[LDA] BN, (110) film, about 9 Å thick, with Al for the outermost B: electron affinity = 2.86 eV
[PBEsol] Ba2LaSbO6 (space group C2/m), (010) surface, 9.1 Å film: electron affinity = 3.02 eV
[PBE] HfSSe, isolated sheet: electron affinity = 4.94 eV
[LDA] rhombohedral antimony selenide (space group R-3m), isolated sheet, 3-layer: electron affinity = 5.00 eV [expt.: Sb2Se3 (Pnma): electron affinity 4.15 eV]
[HSE06] HfSe2 (hafnium diselenide), isolated sheet: electron affinity = 4.79 eV
[PBEsol] InN (indium nitride), (11-20) surface slab, thickness ~7 Å, Ga replacing the outermost In atoms: electron affinity = 4.83 eV
[PBEsol] hexagonal-diamond Ge (space group P63/mmc), (0001) surface, 13.2 Å film, hydrogen-capped: electron affinity = 4.19 eV
[r2SCAN] In6Te3Se2S (space group Cm), isolated sheet, layer count 1 (remark: doubtful): electron affinity = 4.00 eV
[PBE+D3(BJ)] ordered AlTe0.5Se0.5, isolated sheet (remark: doubtful): electron affinity = 3.49 eV
[SCAN] KF (potassium fluoride) (space group Fm-3m), (001) face, d_slab = 10.6 Å: electron affinity = 0.34 eV
[PBE] scheelite lanthanum niobate, (001) face, d_slab = 8.8 Å: electron affinity = 3.01 eV
[PBE] ordered Cd0.4Zn0.6S0.8Te0.2 (space group R3m), (11-20) face, d_slab = 4.1 Å: electron affinity = 3.46 eV
[PBE] AlIn5N6 (space group P31m), (10-10) face, d_slab = 10.5 Å: electron affinity = 4.75 eV
[PBEsol] 2H-silicon carbide (space group P63mc), (10-10) face, 16.0 Å film with H-terminated surfaces: electron affinity = 2.56 eV
[PBEsol] NaNCO (space group R3m), (11-20) surface, 8.6 Å film: electron affinity = 1.61 eV
[PBE] SnF2 (stannous fluoride) (space group P41212), (001) face, d_slab = 10.6 Å: electron affinity = 2.36 eV
[r2SCAN] ordered In0.5Ga0.5S (space group R3m), isolated sheet, 3-layer (remark: doubtful): electron affinity = 5.01 eV
[PBEsol] Pb2SSe (space group P2/m), (110) surface, 11.0 Å film: electron affinity = 4.15 eV
[PBEsol] monoclinic NaOH (space group P21/m), (010) surface, 10.1 Å film: electron affinity = 1.42 eV
[PBE] InGaNAs (space group R3m), (11-20) face, d_slab = 3.7 Å: electron affinity = 3.55 eV
[LDA] Al3PAs2 (space group I-4m2), (100) face, d_slab = 3.9 Å: electron affinity = 3.98 eV
[PBE] chalcopyrite copper aluminum ditelluride, (110) face, d_slab = 8.6 Å: electron affinity = 4.03 eV
[PBEsol] PbSnSTe (space group R3m), (11-20) face, d_slab = 8.6 Å: electron affinity = 3.73 eV
[PBEsol] ordered Sn0.5Ge0.5O2 (space group Cmmm), (010) face, d_slab = 13.1 Å: electron affinity = 6.51 eV
[HSE06@PBE] ordered Hf0.75Zr0.25S1.25Se0.75 (space group Pm), isolated sheet, layer count 1: electron affinity = 4.79 eV
[r2SCAN] β-NaFeO2-type magnesium silicon nitride, (010) face, d_slab = 12.9 Å: electron affinity = 2.18 eV
[TPSS] ordered MgS0.2Se0.6Te0.2 (space group Imm2), (100) face, d_slab = 6.4 Å: electron affinity = 3.16 eV
[PBE+D3(BJ)] LiOH (lithium hydroxide) (space group P4/nmm), isolated sheet, 4-layer: electron affinity = 1.03 eV
[HSE06@PBE] epsilon-gallium selenide, isolated sheet, 4-layer: electron affinity = 3.72 eV [expt.: GaSe (phase not stated): electron affinity 3.35 eV]
[LDA] Zn2SiO4 (zinc silicate) (space group Pbam), (010) face, d_slab = 4.7 Å: electron affinity = 3.25 eV
[r2SCAN] rutile germanium dioxide, (001) face, d_slab = 5.8 Å: electron affinity = 5.42 eV
[HSE06@PBE] ordered K0.5Na0.5H, (110) surface slab, ~10 Å slab cut parallel to {100} of the cubic parent structure, with Ag occupying the outermost K sites: electron affinity = 2.63 eV